Simulation summary

HSE gives Cu4Zn2Sn2SeS3Te4 (space group Cm) (remark: doubtful: it includes the strain energy of another functional's geometry) a ΔH_f of -0.4 eV per atom.
r²SCAN gives Ir-site Lu (Lu_Ir) in IrGe4 (space group P3121) (1 in 6) a substitution energy E_sub of 2.1 eV.
GGA-PBEsol predicts that Cu4AgPt3 (space group Pmm2) has a N(E) within ~0.4 eV of E_F of 0.537 states/eV per atom, a G_VRH of 54.81 GPa, an E_Hill of 150.6 GPa, a maximum zone-centre phonon frequency ω_max of the modelled cell of 231.2 cm-1, a Hill-averaged Poisson ratio of 0.374 and a polycrystalline longitudinal elastic wave velocity v_l of 4.326 km s⁻¹.
HSE gives a neutral Te vacancy defect (Vac_Te) (3-fold site) in Nb2Te3 (space group P21/m) (30-atom cell) a N(E) within ~0.4 eV of E_F of 0.376 states/eV per atom.
HSE gives a neutral Au-on-Al antisite (Au_Al) (site 2 of 3) in Al4Au3MgSr2 (space group P-4m2) (30-atom cell, from the pure elements) (remark: doubtful: it includes the strain energy of another functional's geometry) a formation energy E_f of 0.6 eV.
rVV10 predicts that AlAgCoTi(110) surface (space group P4mm) (16.1 Å film) has a calculated bandgap energy of 0.0 eV.
DFT-LDA gives Fe8Mn3Si5 (space group Pm-3m) (remark: doubtful: it includes the strain energy of another functional's geometry) a ΔH_f of -0.5 eV per atom.
HSE gives PbCd3S4 (space group Pm-3m) a calculated bandgap energy of 0.0 eV.
GGA-PBEsol gives PdIrLa2(110) surface (space group P4/mmm) (7.6 Å film) a calculated bandgap energy of 0.0 eV.
HSE06+D3(BJ) gives Pt2VS3Se3 (space group Cm) a calculated bandgap energy of 0.7 eV.
DFT-LDA predicts that Cl substituting for Se (6-fold site) in Nb6SnSe8 (space group P-3) (1 in 16) (remark: doubtful: the average over energy may be far from the value at the Fermi level itself, and can even change the other way) has a N(E) within ~0.4 eV of E_F of 0.367 states/eV per atom.
r²SCAN+SOC predicts that Ru3W(100) surface (space group I4/mmm) (9.5 Å film) has a work function Φ of 4.7 eV.
r²SCAN gives O-site P (P_O) in Li2O (space group Pnma) (12.5% P) a net spin magnetisation per cell of 1 μB and a maximum local spin moment of 0.443 μB.
SCAN+rVV10 predicts that Cd2La2PSbO2 (space group P4mm) has a calculated largest energy gap near the Fermi level of 1.117 eV and a calculated occupied-unoccupied gap of 1.117 eV.
HSE12s gives Ru2HfGe(110) surface (space group Fm-3m) (4.4 Å film) a calculated bandgap energy of 0.0 eV.
LDA+U gives VSr3PO8 (space group R3m) (remark: doubtful: it includes the strain energy of another functional's geometry) a mixing energy relative to Sr3V2O8 and Sr3P2O8 in the R-3m structure of 7.876 meV per atom.
PET-OMat-S (machine-learned potential) predicts that Cu2PtY3CdMg2 (space group Amm2) has a G_VRH of 24.27 GPa, an E_Hill of 64.87 GPa, a maximum zone-centre phonon frequency ω_max of the modelled cell of 269.7 cm-1, a mixing energy relative to Mg3Y3PtCu2 and Cd3Y3PtCu2 in the P-62m structure of -8.452 meV per atom, a Hill-averaged Poisson ratio of 0.337 and a polycrystalline longitudinal elastic wave velocity v_l of 3.916 km s⁻¹.
AM05 predicts that FeOs3In12 (space group Amm2) has a ΔH_f of 0.0 eV per atom.
PET-OMat-S (machine-learned potential) predicts that CrSi2(010) surface (space group Fddd) (9.5 Å film) has a surface formation energy of 2.0 J m⁻².
r²SCAN gives Si substituting for As in Ga4N3As (space group Pm) (1 in 4) a substitution energy E_sub of 0.9 eV.
r²SCAN predicts that a neutral Ni-on-Ga antisite (Ni_Ga) in GaNi2Ca (space group P63/mmc) (32-atom cell) has an average outward relaxation of the first-neighbor shell around the defect of -0.029 Å and a maximum host-atom displacement Δr_max of 0.060 Å.
r²SCAN gives Sn2Ir3Ti2(11-20) surface (space group R3m) (4.4 Å film) a work function Φ of 4.2 eV.
GGA-PBEsol gives Cu4PtNiCo (space group C2/c) a N(E) within ~0.4 eV of E_F of 0.884 states/eV per atom, a near-E_F spin polarization of -48.92 %, a maximum local spin moment of 1.711 μB and a mixing energy relative to CoPt2Cu4 and CoNi2Cu4 in the Immm structure of -3.682 meV per atom.
PET-MAD-S 1.6 (machine-learned potential) predicts that the (001) surface of Ti3MoPt (space group Cmcm) (8.8 Å film) has a surface formation energy of 2.4 J m⁻².